DFT results

Q: What does SevenNet-l3i5 (machine-learned potential) give for Sb4PO4Cl in C2/m, No. 12?
A: The bulk modulus B is 42 GPa.

Q: What does MACE-MPA-0 (machine-learned potential) give for SnGeSi2O8 in C2, No. 5?
A: The bulk modulus B is 18 GPa.

Q: What does SevenNet-l3i5 (machine-learned potential) give for Pd2NiSi6 in Immm?
A: The bulk modulus B is 140 GPa.

Q: What does PET-MAD-S 1.6 (machine-learned potential) give for β-Sn3N4 in P63/m?
A: The bulk modulus B is 115 GPa.
In experiments on Sn3N4 (γ, spinel, Fd-3m), the bulk modulus is 149 GPa (equation of state).

Q: What does MACE-MPA-0 (machine-learned potential) give for Ti2RuAl in P4/mmm, No. 123?
A: The bulk modulus B is 172 GPa.

Q: What does SevenNet-l3i5 (machine-learned potential) give for Co2Ni3Si10 in R-3m?
A: The bulk modulus B is 166 GPa.

Q: What does WC give for K2CdZnAs2 in P-6m2, No. 187 (remark: doubtful: the cell is unstable against strain in DFT)?
A: The bulk modulus B is 31 GPa.

Q: What does DFT-LDA give for CdAlS2F in P4/mmm, No. 123 (at the lattice parameters of PbAlS2F)?
A: The bulk modulus B is 72 GPa.